Relaxed structures from a DFT study of Si on C's site near the interface of nitrided SiO2 on 4H-SiC(11-20)

They can include metastable forms and reference structures, such as a clean host or a free molecule. Learned potentials proposed many of the starting structures, and made any amorphous part.

A periodic cell (C67H4N12O60Si108, charge +2, net moment 2 μB), relaxed in HSE06:
251
Lattice="10.6618 0 0 0 10.0772 0 0.2082 1.0451 27.3764" pbc="T T T"
C 2.722 2.134 0.547
Si 2.627 0.178 0.561
Si 0.947 2.885 0.616
Si 8.015 0.41 0.707
Si 9.946 5.387 0.661
Si 0.929 7.849 0.74
Si 6.208 7.822 0.688
C 6.303 9.694 0.695
Si 6.264 2.855 0.774
Si 4.594 5.28 0.759
N 1.005 9.608 0.848
N 7.844 2.153 0.919
N 0.869 4.643 0.85
N 6.21 4.604 0.904
N 4.636 7.034 0.89
N 10.013 7.138 0.898
Si 0.067 0.246 2.146
C 0.036 2.132 2.122
C 8.932 4.671 2.119
C 7.205 7.173 2.145
Si 3.637 7.762 2.131
C 3.618 9.662 2.107
C 8.96 9.703 2.148
Si 5.379 0.27 2.18
C 5.343 2.15 2.245
Si 3.579 2.747 2.169
Si 8.908 2.78 2.164
C 3.579 4.645 2.206
Si 1.814 5.27 2.183
Si 7.165 5.285 2.188
C 1.875 7.155 2.202
Si 8.977 7.805 2.154
Si 2.698 0.253 3.645
Si 8.078 0.256 3.717
C 2.678 2.119 3.688
Si 0.909 2.755 3.698
C 0.931 4.647 3.736
Si 4.488 5.249 3.743
Si 9.818 5.279 3.707
C 4.526 7.167 3.723
C 9.829 7.18 3.727
Si 0.931 7.802 3.698
Si 6.315 7.809 3.703
C 0.936 9.688 3.726
C 6.292 9.691 3.718
C 8.067 2.156 3.75
Si 6.274 2.769 3.752
C 6.284 4.669 3.759
Si 3.47 7.937 5.012
Si 5.414 0.253 5.245
Si 3.584 2.695 5.237
C 3.579 4.563 5.243
C 7.213 7.175 5.248
C 3.6 9.754 5.227
Si 0.072 0.249 5.269
C 0.062 2.139 5.268
C 5.387 2.13 5.282
Si 8.952 2.769 5.278
C 8.948 4.658 5.268
Si 1.822 5.249 5.268
Si 7.171 5.266 5.287
C 1.808 7.164 5.264
Si 8.999 7.811 5.263
C 8.958 9.693 5.269
Si 8.115 0.284 6.817
C 2.717 2.126 6.818
C 8.089 2.146 6.827
Si 6.303 2.712 6.822
Si 0.943 2.757 6.815
C 6.317 4.585 6.825
C 0.948 4.653 6.821
Si 4.484 4.961 6.821
Si 9.834 5.279 6.815
Si 4.504 7.136 6.825
C 9.844 7.177 6.819
Si 0.949 7.809 6.82
Si 6.577 7.943 6.808
C 0.949 9.687 6.825
C 6.322 9.761 6.81
Si 2.708 10.328 6.813
C 0.065 2.138 8.362
C 5.387 2.133 8.358
Si 3.591 2.705 8.398
Si 8.952 2.765 8.378
C 3.584 4.573 8.402
C 8.949 4.653 8.359
Si 1.828 5.254 8.373
Si 7.172 5.264 8.362
C 1.811 7.165 8.37
C 7.207 7.172 8.368
Si 8.995 7.808 8.375
C 8.958 9.691 8.362
C 3.598 9.754 8.39
Si 0.071 10.326 8.383
Si 5.408 10.334 8.372
Si 3.469 7.938 8.642
C 2.701 2.137 9.947
C 8.048 2.141 9.908
Si 0.926 2.757 9.922
Si 6.271 2.765 9.899
C 0.937 4.645 9.904
C 6.275 4.66 9.895
Si 4.495 5.258 9.911
Si 9.822 5.27 9.915
C 4.518 7.171 9.948
C 9.84 7.166 9.906
Si 0.931 7.803 9.943
Si 6.302 7.812 9.907
C 0.947 9.686 9.933
C 6.286 9.689 9.886
Si 8.067 10.326 9.911
Si 2.705 10.351 9.969
C 10.701 2.131 11.445
C 5.383 2.152 11.421
C 8.923 4.643 11.448
C 3.62 4.66 11.444
Si 1.834 5.264 11.445
C 1.857 7.174 11.424
C 7.18 7.183 11.419
Si 8.963 7.805 11.449
C 8.942 9.694 11.444
Si 5.406 10.33 11.432
Si 8.918 2.748 11.475
Si 3.595 2.769 11.485
Si 7.152 5.287 11.45
Si 3.629 7.805 11.521
C 3.617 9.696 11.471
Si 10.715 10.315 11.501
C 2.667 2.149 13.049
C 8.02 2.129 13.039
Si 0.889 2.722 13.022
Si 6.253 2.773 12.986
C 0.931 4.626 12.976
C 6.268 4.663 13.014
Si 4.485 5.289 13.015
Si 9.844 5.284 12.969
C 4.562 7.173 13.039
C 9.894 7.172 12.956
Si 0.996 7.794 12.993
Si 6.327 7.802 12.991
C 6.298 9.694 12.956
Si 2.706 10.345 13.032
Si 8.073 10.303 13.024
C 0.953 9.681 13.082
N 5.221 2.142 14.243
N 2.023 7.106 14.231
N 10.569 2.004 14.316
N 3.489 4.626 14.306
N 7.335 7.138 14.264
N 9.017 9.579 14.34
Si 1.884 5.373 14.416
Si 8.94 7.82 14.444
Si 5.353 10.461 14.386
Si 8.992 2.771 14.543
Si 3.647 2.877 14.488
C 9.002 4.672 14.545
Si 7.247 5.381 14.474
Si 3.589 7.827 14.509
C 3.654 9.692 14.493
Si 10.599 10.334 14.582
H 3.152 10.049 15.402
O 6.356 10.119 15.584
O 0.917 5.16 15.717
O 9.652 7.112 15.736
H 8.406 2.269 15.801
O 6.455 4.938 15.799
Si 9.982 5.505 15.927
O 4.174 7.318 15.919
O 3.159 2.524 16.003
O 0.448 9.898 16.079
O 4.162 4.68 17.114
Si 5.74 5.05 17.233
Si 6.391 10.017 17.174
Si 3.343 3.326 17.429
O 9.54 5.064 17.407
Si 4.637 7.593 17.448
O 5.129 9.12 17.61
O 7.764 9.335 17.599
Si 0.537 9.97 17.724
O 6.402 1.418 17.764
O 5.843 6.566 17.759
O 0.412 1.445 18.107
O 1.903 3.579 18.075
O 6.417 3.998 18.236
O 1.951 9.412 18.263
O 4.23 2.516 18.516
O 3.427 7.326 18.471
O 10.072 9.155 18.559
Si 5.838 2.57 18.717
Si 0.945 2.662 19.005
Si 9.87 5.019 18.993
Si 8.525 9.283 19.018
O 0.432 6.031 19.322
Si 2.739 8.496 19.349
O 10.313 3.528 19.421
O 7.898 8.019 19.796
O 8.613 5.487 19.901
O 8.264 10.587 19.948
O 3.939 9.303 20.06
O 6.319 2.335 20.219
O 1.807 2.16 20.267
O 1.781 7.897 20.504
Si 0.659 6.774 20.747
Si 8.433 6.857 20.766
Si 7.207 1.206 20.964
O 9.899 7.382 21.239
O 6.139 10.155 21.449
Si 4.559 9.78 21.466
Si 2.35 1.833 21.734
O 3.736 1.034 21.83
O 1.04 5.699 21.902
O 7.461 6.62 22.025
O 8.052 1.959 22.125
O 1.173 0.979 22.462
O 4.307 8.592 22.533
O 2.656 3.164 22.61
O 9.681 4.112 22.656
O 7.001 4.217 22.944
Si 8.322 3.276 23.033
Si 0.187 5.144 23.161
Si 6.838 5.794 23.279
O 5.307 6.31 23.554
Si 4.944 7.884 23.825
O 10.199 6.352 23.988
O 6.392 8.536 24.061
Si 1.025 10.847 24.051
Si 2.324 3.383 24.17
O 1.209 4.527 24.243
O 10.144 10.727 24.445
O 1.896 9.582 24.515
O 8.575 2.786 24.567
O 7.69 5.99 24.658
O 1.672 2.049 24.809
O 8.897 8.254 25.049
O 7.569 10.518 25.04
O 3.608 3.74 25.075
Si 9.098 6.654 25.097
O 4.011 8.224 25.126
Si 8.898 1.338 25.181
Si 7.444 8.929 25.183
Si 2.849 9.169 25.737
Si 4.048 3.994 26.591
O 9.524 6.126 26.579
O 6.928 8.396 26.622
O 3.388 10.482 26.607
O 9.175 1.338 26.778
O 5.593 3.473 26.836
H 0.406 3.618 26.766
O 4.115 5.617 26.841
O 1.898 8.371 26.788
H 5.977 11.083 27.176

A periodic cell (C67H4N12O60Si108, charge +2), relaxed in HSE06:
251
Lattice="10.6618 0 0 0 10.0772 0 0.2082 1.0451 27.3764" pbc="T T T"
C 2.747 2.136 0.545
Si 2.654 0.182 0.558
Si 0.973 2.885 0.617
Si 8.045 0.41 0.702
Si 9.975 5.388 0.658
Si 0.965 7.85 0.743
Si 6.245 7.821 0.671
C 6.333 9.693 0.685
Si 6.29 2.855 0.765
Si 4.623 5.28 0.751
N 7.871 2.152 0.914
N 0.897 4.644 0.852
N 6.238 4.604 0.896
N 4.672 7.034 0.874
N 10.051 7.138 0.895
N 1.035 9.608 0.852
Si 0.096 0.247 2.148
C 0.062 2.132 2.123
C 8.962 4.672 2.118
C 7.247 7.172 2.127
Si 3.677 7.762 2.113
C 3.647 9.663 2.103
C 8.99 9.703 2.146
Si 5.407 0.272 2.169
C 5.368 2.15 2.235
Si 3.605 2.747 2.166
Si 8.933 2.781 2.162
C 3.607 4.645 2.202
Si 1.843 5.269 2.185
Si 7.194 5.285 2.18
C 1.916 7.155 2.206
Si 9.021 7.805 2.15
Si 2.725 0.252 3.643
Si 8.102 0.259 3.712
C 2.703 2.118 3.687
C 8.086 2.157 3.744
Si 0.931 2.754 3.703
Si 6.293 2.771 3.744
C 0.959 4.65 3.741
C 6.306 4.671 3.749
Si 4.512 5.25 3.74
Si 9.846 5.276 3.71
C 4.566 7.167 3.7
C 9.89 7.178 3.731
Si 0.99 7.807 3.704
Si 6.355 7.811 3.674
C 0.968 9.686 3.733
C 6.316 9.693 3.707
Si 3.552 7.948 4.981
Si 5.435 0.266 5.232
Si 3.6 2.695 5.241
C 3.6 4.565 5.242
C 7.26 7.175 5.206
Si 9.031 7.812 5.248
C 3.63 9.748 5.239
Si 0.088 0.25 5.274
C 0.075 2.139 5.266
C 5.4 2.135 5.269
Si 8.965 2.768 5.276
C 8.963 4.656 5.264
Si 1.846 5.241 5.285
Si 7.187 5.267 5.28
C 1.899 7.16 5.319
C 8.975 9.695 5.263
Si 6.577 7.958 6.708
Si 8.118 0.286 6.81
C 2.721 2.126 6.815
C 8.091 2.146 6.82
Si 6.304 2.709 6.818
Si 0.946 2.757 6.82
C 6.319 4.58 6.812
C 0.95 4.653 6.826
Si 4.486 4.957 6.834
Si 9.836 5.277 6.818
C 9.847 7.177 6.814
C 0.952 9.687 6.83
C 6.32 9.765 6.795
Si 2.715 10.326 6.832
Si 4.514 7.128 6.912
Si 0.963 7.81 6.851
C 5.378 2.131 8.35
C 7.115 7.167 8.322
C 10.717 2.139 8.361
Si 3.58 2.705 8.407
Si 8.942 2.766 8.379
C 3.572 4.572 8.407
C 8.934 4.658 8.356
Si 1.813 5.262 8.389
Si 7.149 5.255 8.358
C 1.761 7.169 8.415
Si 8.967 7.812 8.355
C 8.941 9.689 8.357
C 3.576 9.761 8.411
Si 5.385 10.328 8.371
Si 10.724 10.325 8.39
Si 3.452 7.919 8.627
C 8.032 2.14 9.904
Si 0.909 2.76 9.93
Si 6.253 2.763 9.898
C 0.913 4.646 9.911
C 6.255 4.659 9.893
Si 4.472 5.265 9.924
Si 9.797 5.272 9.92
C 9.779 7.168 9.904
Si 0.89 7.799 9.946
Si 6.25 7.812 9.907
C 0.921 9.686 9.942
C 6.264 9.689 9.883
Si 8.044 10.325 9.913
C 2.68 2.139 9.953
C 4.48 7.175 9.992
Si 2.686 10.351 9.972
C 10.678 2.132 11.449
C 5.36 2.152 11.418
C 8.897 4.642 11.45
C 1.815 7.175 11.437
C 7.144 7.184 11.415
C 8.915 9.695 11.446
Si 5.377 10.328 11.433
Si 8.897 2.747 11.478
Si 3.569 2.77 11.491
C 3.595 4.66 11.452
Si 1.807 5.267 11.454
Si 7.126 5.287 11.451
Si 3.597 7.8 11.531
Si 8.923 7.806 11.451
C 3.589 9.697 11.481
Si 10.69 10.315 11.505
C 7.994 2.129 13.04
Si 0.864 2.723 13.028
Si 6.228 2.773 12.986
C 0.904 4.626 12.982
C 6.241 4.664 13.015
Si 4.456 5.292 13.023
Si 9.818 5.286 12.971
C 9.86 7.173 12.957
Si 0.964 7.793 12.999
Si 6.289 7.801 12.992
C 6.27 9.694 12.957
Si 2.68 10.344 13.037
Si 8.046 10.303 13.026
C 2.641 2.149 13.055
C 4.527 7.174 13.058
C 0.926 9.682 13.088
N 5.197 2.142 14.243
N 1.99 7.108 14.243
N 10.543 2.005 14.32
N 3.461 4.625 14.314
N 7.305 7.138 14.262
N 8.989 9.58 14.343
Si 1.856 5.374 14.422
Si 8.91 7.82 14.443
Si 5.325 10.46 14.389
Si 8.966 2.771 14.544
Si 3.623 2.877 14.491
C 8.974 4.672 14.546
Si 7.22 5.382 14.472
Si 3.558 7.828 14.521
C 3.626 9.693 14.502
Si 10.573 10.334 14.584
H 3.126 10.056 15.41
O 6.332 10.12 15.586
O 0.889 5.157 15.723
O 9.621 7.111 15.737
H 8.38 2.271 15.803
O 6.432 4.937 15.798
Si 9.955 5.505 15.927
O 4.144 7.319 15.932
O 3.144 2.522 16.011
O 0.425 9.9 16.081
O 4.146 4.68 17.122
Si 5.724 5.05 17.234
Si 6.376 10.015 17.175
Si 3.331 3.324 17.433
O 9.518 5.063 17.41
Si 4.622 7.592 17.454
O 5.116 9.118 17.617
O 7.75 9.332 17.599
Si 0.524 9.968 17.724
O 6.391 1.415 17.769
O 5.831 6.565 17.761
O 0.399 1.44 18.117
O 1.892 3.577 18.079
O 6.406 3.998 18.236
O 1.941 9.41 18.26
O 4.22 2.515 18.522
O 3.418 7.323 18.485
O 10.062 9.149 18.557
Si 5.828 2.57 18.718
Si 0.935 2.66 19.009
Si 9.86 5.018 18.992
Si 8.516 9.282 19.015
O 0.422 6.032 19.318
O 10.305 3.529 19.426
Si 2.729 8.499 19.35
O 7.893 8.021 19.802
O 8.605 5.486 19.905
O 8.262 10.589 19.942
O 3.927 9.309 20.061
O 6.316 2.338 20.22
O 1.803 2.159 20.269
O 1.77 7.902 20.506
Si 0.655 6.772 20.743
Si 8.431 6.857 20.768
Si 7.206 1.208 20.959
O 9.897 7.377 21.243
O 6.141 10.153 21.442
Si 4.561 9.781 21.462
Si 2.359 1.834 21.73
O 3.746 1.037 21.832
O 1.046 5.694 21.893
O 7.463 6.62 22.03
O 8.053 1.957 22.123
O 1.188 0.975 22.464
O 4.316 8.59 22.53
O 2.667 3.165 22.606
O 9.69 4.106 22.648
Si 8.332 3.273 23.029
O 7.011 4.215 22.952
Si 0.197 5.137 23.153
Si 6.85 5.792 23.286
O 5.319 6.31 23.563
Si 4.963 7.887 23.819
O 10.212 6.344 23.983
O 6.414 8.54 24.045
Si 1.045 10.845 24.051
Si 2.338 3.383 24.166
O 1.218 4.521 24.238
O 10.164 10.723 24.444
O 1.914 9.58 24.522
O 8.594 2.784 24.564
O 7.704 5.991 24.664
O 1.693 2.046 24.81
O 8.921 8.254 25.034
O 7.59 10.518 25.036
O 3.623 3.743 25.072
Si 9.116 6.653 25.093
O 4.04 8.233 25.126
Si 8.919 1.338 25.177
Si 7.468 8.928 25.166
Si 2.877 9.173 25.736
Si 4.072 3.994 26.585
O 9.549 6.133 26.578
O 6.956 8.392 26.606
O 3.415 10.489 26.604
O 9.202 1.337 26.773
O 5.617 3.473 26.827
H 0.428 3.62 26.769
O 4.14 5.616 26.837
O 1.939 8.371 26.797
H 6.011 11.082 27.165

A periodic cell (C67H4N12O60Si108, charge +1, net moment 1 μB), relaxed in HSE06:
251
Lattice="10.6618 0 0 0 10.0772 0 0.2082 1.0451 27.3764" pbc="T T T"
C 2.732 2.133 0.548
Si 2.639 0.177 0.57
Si 0.958 2.883 0.624
Si 8.026 0.406 0.713
Si 9.959 5.387 0.665
Si 0.944 7.847 0.748
Si 6.221 7.817 0.682
C 6.316 9.691 0.691
Si 6.275 2.852 0.776
N 0.881 4.643 0.848
Si 4.606 5.281 0.755
N 1.016 9.607 0.847
N 7.856 2.15 0.915
N 6.222 4.601 0.897
N 4.646 7.034 0.858
N 10.026 7.137 0.891
C 0.047 2.129 2.123
C 8.944 4.669 2.117
C 7.221 7.17 2.132
Si 3.662 7.753 2.125
C 3.631 9.659 2.101
C 8.973 9.701 2.147
Si 0.082 0.242 2.154
Si 5.39 0.266 2.181
C 5.355 2.147 2.241
Si 3.591 2.747 2.174
Si 8.919 2.778 2.168
C 3.593 4.643 2.201
Si 1.828 5.27 2.186
Si 7.176 5.283 2.187
C 1.895 7.154 2.197
Si 8.994 7.801 2.157
Si 2.714 0.246 3.654
Si 8.088 0.252 3.721
C 2.69 2.116 3.688
C 8.076 2.154 3.748
Si 0.922 2.754 3.704
C 0.944 4.646 3.736
Si 4.499 5.257 3.742
Si 9.833 5.279 3.71
C 4.539 7.17 3.687
C 9.859 7.179 3.721
Si 0.96 7.797 3.708
Si 6.328 7.802 3.696
C 0.951 9.685 3.727
C 6.303 9.689 3.714
Si 6.283 2.768 3.753
C 6.294 4.667 3.754
Si 3.528 7.917 5.022
Si 5.421 0.251 5.246
Si 3.593 2.698 5.242
C 3.591 4.565 5.242
C 7.25 7.175 5.222
C 3.613 9.747 5.226
Si 0.082 0.244 5.274
C 0.07 2.136 5.267
C 5.394 2.129 5.277
Si 8.96 2.766 5.28
C 8.957 4.654 5.266
Si 1.835 5.251 5.275
Si 7.181 5.271 5.285
C 1.837 7.164 5.272
Si 9.013 7.804 5.253
C 8.969 9.691 5.266
Si 8.112 0.277 6.815
C 2.722 2.123 6.817
C 8.092 2.142 6.824
Si 6.305 2.712 6.821
Si 0.949 2.756 6.818
C 6.319 4.582 6.819
C 0.952 4.651 6.823
Si 4.489 4.979 6.826
Si 9.838 5.279 6.816
C 9.848 7.176 6.817
Si 0.961 7.8 6.835
Si 6.556 7.924 6.759
C 0.954 9.683 6.827
C 6.326 9.756 6.803
Si 2.719 10.319 6.823
Si 4.502 7.151 6.864
C 0.063 2.136 8.362
C 5.385 2.129 8.354
Si 3.588 2.707 8.401
Si 8.95 2.763 8.376
C 3.581 4.573 8.404
C 8.946 4.652 8.358
Si 1.824 5.264 8.38
Si 7.166 5.266 8.358
C 1.774 7.169 8.406
C 7.188 7.172 8.353
Si 8.98 7.802 8.37
C 8.955 9.688 8.361
C 3.586 9.756 8.408
Si 0.07 10.321 8.384
Si 5.393 10.322 8.366
Si 3.477 7.903 8.61
C 8.042 2.138 9.906
Si 0.922 2.758 9.923
Si 6.263 2.763 9.894
C 0.927 4.644 9.909
C 6.267 4.658 9.894
Si 4.486 5.269 9.915
Si 9.814 5.273 9.915
C 9.813 7.168 9.914
Si 0.913 7.795 9.938
Si 6.275 7.804 9.9
C 0.935 9.684 9.94
C 6.276 9.686 9.884
Si 8.056 10.321 9.906
C 2.692 2.137 9.951
C 4.498 7.175 9.992
Si 2.7 10.346 9.962
C 10.69 2.13 11.448
C 5.373 2.15 11.419
C 8.911 4.641 11.449
Si 1.823 5.267 11.446
Si 7.14 5.287 11.445
C 1.838 7.175 11.435
C 7.161 7.183 11.421
Si 8.942 7.802 11.445
C 8.928 9.693 11.446
Si 5.391 10.325 11.426
Si 8.909 2.746 11.471
Si 3.583 2.769 11.482
C 3.61 4.659 11.45
Si 3.62 7.798 11.523
C 3.604 9.696 11.479
Si 10.704 10.312 11.495
C 8.007 2.128 13.039
Si 0.877 2.722 13.02
Si 6.24 2.772 12.981
C 0.918 4.625 12.979
C 6.255 4.662 13.015
Si 4.47 5.292 13.016
Si 9.832 5.285 12.964
C 9.877 7.172 12.959
Si 0.982 7.791 12.991
Si 6.307 7.799 12.989
C 6.284 9.694 12.957
Si 2.695 10.342 13.027
Si 8.06 10.301 13.019
C 2.654 2.147 13.052
C 4.544 7.173 13.061
C 0.94 9.68 13.086
N 5.21 2.142 14.245
N 2.003 7.107 14.244
N 10.557 2.004 14.32
N 3.476 4.625 14.314
N 7.32 7.138 14.268
N 9.001 9.579 14.344
Si 1.87 5.373 14.415
Si 8.926 7.818 14.439
Si 5.336 10.46 14.38
Si 8.979 2.769 14.537
Si 3.634 2.876 14.481
C 8.988 4.67 14.544
Si 7.235 5.382 14.466
Si 3.572 7.827 14.515
C 3.638 9.693 14.497
Si 10.585 10.332 14.574
H 3.137 10.056 15.404
O 6.334 10.119 15.588
O 0.903 5.157 15.722
O 9.634 7.111 15.74
H 8.397 2.273 15.8
O 6.449 4.939 15.801
Si 9.969 5.504 15.918
O 4.148 7.328 15.939
O 3.154 2.524 16.007
O 0.433 9.903 16.081
O 4.156 4.685 17.122
Si 5.735 5.054 17.229
Si 6.383 10.018 17.173
Si 3.34 3.328 17.424
O 9.534 5.065 17.407
Si 4.631 7.596 17.455
O 5.128 9.12 17.631
O 7.759 9.339 17.599
Si 0.531 9.97 17.718
O 6.401 1.417 17.771
O 5.839 6.567 17.763
O 0.416 1.442 18.119
O 1.903 3.582 18.08
O 6.412 4.002 18.237
O 1.944 9.405 18.259
O 4.226 2.517 18.516
O 3.433 7.326 18.497
O 10.068 9.159 18.563
Si 5.833 2.574 18.714
Si 0.947 2.665 19.009
Si 9.87 5.021 18.987
Si 8.52 9.287 19.015
O 0.43 6.036 19.32
O 10.315 3.532 19.424
Si 2.733 8.502 19.352
O 7.898 8.023 19.797
O 8.614 5.489 19.901
O 8.262 10.59 19.948
O 3.921 9.325 20.066
O 6.316 2.342 20.218
O 1.811 2.167 20.273
O 1.775 7.904 20.509
Si 0.657 6.776 20.746
Si 8.433 6.859 20.764
Si 7.205 1.213 20.961
O 9.898 7.383 21.239
O 6.137 10.161 21.444
Si 4.557 9.788 21.469
Si 2.354 1.841 21.74
O 3.743 1.044 21.843
O 1.041 5.699 21.898
O 7.46 6.622 22.022
O 8.051 1.966 22.121
O 1.179 0.982 22.463
O 4.313 8.592 22.527
O 2.659 3.172 22.613
O 9.687 4.111 22.653
O 7.007 4.222 22.944
Si 8.327 3.279 23.034
Si 0.191 5.145 23.16
Si 6.844 5.799 23.283
O 5.312 6.314 23.552
Si 4.949 7.889 23.824
O 10.2 6.354 23.981
O 6.4 8.539 24.052
Si 1.031 10.85 24.054
Si 2.331 3.389 24.177
O 1.215 4.534 24.242
O 10.148 10.733 24.438
O 1.905 9.587 24.514
O 8.581 2.788 24.565
O 7.699 5.994 24.657
O 1.673 2.055 24.808
O 8.905 8.259 25.029
O 7.576 10.522 25.019
O 3.617 3.74 25.077
Si 9.107 6.66 25.099
O 4.016 8.231 25.119
Si 8.903 1.34 25.182
Si 7.453 8.933 25.175
Si 2.856 9.175 25.743
Si 4.058 3.99 26.599
O 9.538 6.133 26.575
O 6.947 8.4 26.611
O 3.395 10.49 26.601
O 9.178 1.332 26.773
O 5.605 3.47 26.832
H 0.419 3.617 26.771
O 4.128 5.614 26.834
O 1.904 8.374 26.784
H 5.989 11.084 27.175
